Calculated properties

rhombohedral Cd$_2$Pb$_2$S$_3$Se [R$\bar{3}$m], applied [1$\bar{1}$00]–[0001] shear of +1.2%; DFT-LDA; energy difference ΔE with respect to the unstrained lattice 0.417 meV per atom; shear component of the stress tensor 0.495 GPa
orthorhombic Al$_6$PAs$_5$ [C222], biaxially strained by +1.5% in the (001) plane, cell otherwise fixed; r2SCAN meta-GGA; energy difference ΔE with respect to the unstrained lattice 5.426 meV per atom; average of the two in-plane principal stresses (tension taken as positive) 2.515 GPa
rhombohedral LaFClI [R3m], biaxially strained by +1.5% in the (0001) plane, cell otherwise fixed; PBEsol+D3; energy difference ΔE with respect to the unstrained lattice 5.190 meV per atom; average of the two in-plane principal stresses (tension taken as positive) 2.077 GPa
monoclinic Zn$_5$CdSSe$_5$ [Cm], applied [001]–[010] shear of +2.4%; DFT-LDA; energy difference ΔE with respect to the unstrained lattice 0.997 meV per atom; shear component of the stress tensor 0.601 GPa
HfCuSi2 [P4/nmm], +1.2% biaxial strain in the (001) plane; PET-OMat-S (machine-learned potential); energy difference ΔE with respect to the unstrained lattice 3.468 meV per atom; average of the two in-plane principal stresses (tension taken as positive) 2.978 GPa
rhombohedral GeSi$_3$ [R3m], biaxially strained by -1.6% in the (0001) plane; GFN1-xTB (tight binding); energy difference ΔE with respect to the unstrained lattice 6.469 meV per atom; average of the two in-plane principal stresses (tension taken as positive) -2.935 GPa
FeCd2Ag [P4/mmm], +3% biaxial strain in the (001) plane; HSE06 hybrid DFT (remark: doubtful); energy difference ΔE with respect to the unstrained lattice 6.201 meV per atom; average of the two in-plane principal stresses (tension taken as positive) 2.073 GPa
trigonal AlInN$_2$ [P3m1], +1.5% uniaxial strain parallel to [0001]; DFT (PBEsol); energy difference ΔE with respect to the unstrained lattice 2.243 meV per atom; longitudinal stress in uniaxial tension (+) or compression (−) 3.935 GPa
Mg2Si [Fm-3m], +1% uniaxial strain along [111]; DFT (PBEsol); energy difference ΔE with respect to the unstrained lattice 0.704 meV per atom; longitudinal stress in uniaxial tension (+) or compression (−) 1.069 GPa
MgO [Fm-3m], +1.6% uniaxial strain along [110]; rigid-ion Morse (force field); energy difference ΔE with respect to the unstrained lattice 1.873 meV per atom; longitudinal stress in uniaxial tension (+) or compression (−) 3.892 GPa
NbAs2 [C2/m], +0.5% biaxial strain in the (001) plane; optB86b-vdW; energy difference ΔE with respect to the unstrained lattice 0.782 meV per atom; average of the two in-plane principal stresses (tension taken as positive) 1.420 GPa
HgZnSSe [R3m], -0.5% biaxial strain in the (0001) plane; r2SCAN meta-GGA; energy difference ΔE with respect to the unstrained lattice 0.375 meV per atom; average of the two in-plane principal stresses (tension taken as positive) -0.495 GPa
ZnTeO4 [P2/c], +3.6% biaxial strain in the (010) plane, other dimensions held; DFT (PBEsol); energy difference ΔE with respect to the unstrained lattice 29.04 meV per atom; average of the two in-plane principal stresses (tension taken as positive) 10.49 GPa
tetragonal BiLiOSe [P4/nmm], biaxially strained by -2.25% in the (001) plane; r2SCAN meta-GGA; energy difference ΔE with respect to the unstrained lattice 9.267 meV per atom; average of the two in-plane principal stresses (tension taken as positive) -3.830 GPa
trigonal Al$_3$As$_2$Sb [P3m1], biaxially strained by -1% in the (0001) plane; DFT (PBEsol); energy difference ΔE with respect to the unstrained lattice 2.243 meV per atom; average of the two in-plane principal stresses (tension taken as positive) -1.422 GPa
orthorhombic Zn$_3$BeS$_2$Se$_2$ [Cmm2], biaxially strained by +1% in the (001) plane, cell otherwise fixed; PET-OMat-S (machine-learned potential); energy difference ΔE with respect to the unstrained lattice 1.826 meV per atom; average of the two in-plane principal stresses (tension taken as positive) 1.418 GPa
B3 magnesium selenide, biaxially strained by +1.2% in the (111) plane; DFT (PBEsol); energy difference ΔE with respect to the unstrained lattice 1.877 meV per atom; average of the two in-plane principal stresses (tension taken as positive) 0.975 GPa
TiMn2Ga [Fm-3m], +2.4% biaxial strain in the (001) plane, other dimensions held; MACE-MPA-0 (machine-learned potential); energy difference ΔE with respect to the unstrained lattice 12.53 meV per atom; average of the two in-plane principal stresses (tension taken as positive) 5.799 GPa
orthorhombic calcium magnesium oxide [Pmmn], biaxially strained by +2.4% in the (001) plane; PET-MAD-S 1.6 (machine-learned potential); energy difference ΔE with respect to the unstrained lattice 11.48 meV per atom; average of the two in-plane principal stresses (tension taken as positive) 6.406 GPa
chalcopyrite ZnSnN2 [I-42d], +1% biaxial strain in the (001) plane, other dimensions held; DFT (PBEsol); energy difference ΔE with respect to the unstrained lattice 2.543 meV per atom; average of the two in-plane principal stresses (tension taken as positive) 2.977 GPa
orthorhombic zirconium molybdate, under uniaxial strain of +2% in the [010] direction, other dimensions fixed; PET-OMAD-S (machine-learned potential); energy difference ΔE with respect to the unstrained lattice 1.380 meV per atom; longitudinal stress in uniaxial tension (+) or compression (−) 1.128 GPa
rock-salt CdS [Fm-3m], +1% biaxial strain in the (110) plane; rVV10; energy difference ΔE with respect to the unstrained lattice 1.627 meV per atom; average of the two in-plane principal stresses (tension taken as positive) 1.225 GPa
tetragonal silver gallium sulfide, biaxially strained by -3% in the (110) plane; r2SCAN meta-GGA; energy difference ΔE with respect to the unstrained lattice 12.70 meV per atom; average of the two in-plane principal stresses (tension taken as positive) -3.124 GPa
Na2H2ClF3 [Pm], +4.5% biaxial strain in the (001) plane, other dimensions held; DFT (PBEsol); energy difference ΔE with respect to the unstrained lattice 7.754 meV per atom; average of the two in-plane principal stresses (tension taken as positive) 1.724 GPa
8H-SiC [P63mc], -3% uniaxial strain along [1-100]; DFT (PBEsol); energy difference ΔE with respect to the unstrained lattice 13.73 meV per atom; longitudinal stress in uniaxial tension (+) or compression (−) -14.21 GPa
SnSi6C [P-42m], -2.4% biaxial strain in the (001) plane; DFT (PBEsol); energy difference ΔE with respect to the unstrained lattice 11.06 meV per atom; average of the two in-plane principal stresses (tension taken as positive) -4.123 GPa
hexagonal MgBaOPo [P6$_3$mc], biaxially strained by +2% in the (0001) plane; r2SCAN+D4; energy difference ΔE with respect to the unstrained lattice 6.109 meV per atom; average of the two in-plane principal stresses (tension taken as positive) 1.677 GPa
rhombohedral Ga$_2$TeSe [R3m], biaxially strained by +3% in the (0001) plane, cell otherwise fixed; r2SCAN+D3(BJ); energy difference ΔE with respect to the unstrained lattice 15.50 meV per atom; average of the two in-plane principal stresses (tension taken as positive) 2.918 GPa
trigonal tin selenide [P3m1], biaxially strained by +2.4% in the (0001) plane, cell otherwise fixed; r2SCAN+rVV10; energy difference ΔE with respect to the unstrained lattice 7.544 meV per atom; average of the two in-plane principal stresses (tension taken as positive) 1.583 GPa
Ca3S2Se [P-3m1], -3.6% biaxial strain in the (10-10) plane; r2SCAN meta-GGA; energy difference ΔE with respect to the unstrained lattice 25.73 meV per atom; average of the two in-plane principal stresses (tension taken as positive) -4.877 GPa
tetragonal AlB$_2$N$_2$P [I$\bar{4}$m2], +1.5% uniaxial strain parallel to [001]; PET-OMAD-S (machine-learned potential); energy difference ΔE with respect to the unstrained lattice 2.139 meV per atom; longitudinal stress in uniaxial tension (+) or compression (−) 4.783 GPa
Ti2Sn3S7Se3 [P3m1], +1.5% uniaxial strain along [11-20], other dimensions held; PET-OMAD-S+D3(BJ) (machine-learned potential); energy difference ΔE with respect to the unstrained lattice 1.920 meV per atom; longitudinal stress in uniaxial tension (+) or compression (−) 1.954 GPa